DFT results

[LDA] Zr2NiS4 (010) [Cm, no. 8], thickness t = 3.6 Å (remark: doubtful: it includes the strain energy of another functional's geometry): surface energy = 1.00 J/m²
[r²SCAN+SOC] Sr2MgIr3Sb4 [P-4m2, no. 115], neutral antimony vacancy (V_Sb) (site 1 of 3), 30-atom simulation cell, with respect to the elemental phases (remark: doubtful: it includes the strain energy of another functional's geometry): defect formation energy = 2.49 eV
[PBEsol] MgLu2Ge2 [P4/mbm, no. 127], indium replacing germanium (In_Ge), 1/12 substitution: density of states within about 0.4 eV of the Fermi level = 0.344 states/eV per atom
[r²SCAN+D3(BJ)] β-technetium trichloride, two-dimensional (2D) nanosheet, 1 monolayer: work function = 5.62 eV
[r²SCAN+SOC] Pt2PdZn4 [I4/mmm, no. 139]: density of states within about 0.4 eV of the Fermi level = 0.268 states/eV per atom
[evGW0@r²SCAN] PtS2Cl2 [C2/m]: calculated smallest direct gap = 1.831 eV
[r²SCAN+D3(BJ)-ATM] LaHI2, neutral H vacancy in a sheet, 64-atom cell: electron affinity = 3.47 eV
[r2SCAN] Hf2Ni4ZnIn (10-10) [P-3m1, no. 164], thickness t = 3.6 Å: surface energy = 2.47 J/m²
[MS-PBEl] Ni2B [Fm-3m], neutral Ni-on-B antisite, 24-atom cell: density of states within about 0.4 eV of the Fermi level = 0.555 states/eV per atom
[PBEsol] wurtsalt ZnZrN2 (11-20), thickness t = 9.8 Å: surface energy = 1.55 J/m²
[HSE06] cotunnite hafnium oxide (010), thickness t = 9.9 Å: ionization potential = 8.49 eV
[PBEsol] Mg3Y3Au2Ga [P-62m], (10-10) surface, 13.1 Å film: work function = 3.35 eV
[HSEsol] K3Na3Bi2 [P3m1], (11-20) surface, 14.1 Å film: calculated smallest direct gap = 0.367 eV
[r2SCAN] kesterite copper zinc germanium sulfide, iridium replacing zinc (Ir_Zn), 1/4 substitution: lattice constant a = 5.302 Å, lattice constant c = 10.55 Å, mean distance from the doped site to its 4 nearest neighbours = 2.324 Å, change in volume per atom = 0.089 %
[HSE06] LaPdCd (10-10) [P-62m, no. 189], thickness t = 19.8 Å (remark: doubtful: it includes the strain energy of another functional's geometry): surface energy = 1.08 J/m²
[HSE06] CoNiCuSi [F-43m], Mn substituting for Co, 1 in 8 (remark: doubtful): net spin moment of the cell = 15.1 μB, largest spin moment on one atom = 3.650 μB
[LDA] Mg2Al2Se5 [P-3m1, no. 164]: calculated widest gap near the Fermi level = 1.096 eV, calculated gap between filled and empty levels = 1.096 eV
[HSE06] Ca3ZnMnO6 [R-3c, no. 167], indium replacing zinc (In_Zn), 1/4 substitution (remark: not the ground state): calculated gap between filled and empty levels = 1.211 eV, net spin moment of the cell = 11 μB, largest spin moment on one atom = 2.939 μB
[r²SCAN+rVV10] HfPd5Al [P4/mmm, no. 123], gold replacing palladium (Au_Pd) (12-fold site), 1/20 substitution: density of states within about 0.4 eV of the Fermi level = 0.156 states/eV per atom
[BLYP] Zn4O3S (100) [I-42m, no. 121], thickness t = 7.2 Å: electron affinity = 3.71 eV
[r2SCAN] Hf6PtIn2 [P-62m, no. 189], neutral hafnium vacancy (V_Hf) (13-fold site), cell size N_atoms = 27: mean outward shift of the defect site's first shell of neighbours = -0.010 Å, largest shift of a host atom = 0.228 Å
[PBEsol] rock-salt tin selenide, niobium replacing tin (Nb_Sn), with 25% niobium (remark: doubtful: the moment doesn't fit the electron count, so bands are partly filled on this k-mesh): net spin moment of the cell = 2.812 μB, largest spin moment on one atom = 2.234 μB
[r2SCAN] Ca2Au3Bi [P6/mmm, no. 191], zirconium replacing calcium (Zr_Ca) (next to 12 Au and 2 Ca), 1/12 substitution (remark: doubtful): substitution energy = 0.82 eV
[HSE06] TiVMo6 [P4/mmm, no. 123], zirconium replacing vanadium (Zr_V), 1/4 substitution: density of states within about 0.4 eV of the Fermi level = 0.553 states/eV per atom